1. hcp aluminum (11-20) in P63/mmc, #194, 15.8-Å-thick slab: PBE work function φ 4.12 eV [expt.: Al (Fm-3m): work function 4.08 eV (approximate, electrode metal)]
2. ordered Hf0.5Zr0.5 (11-20) in P-6m2, #187, 8.0-Å-thick slab: PBEsol work function φ 3.17 eV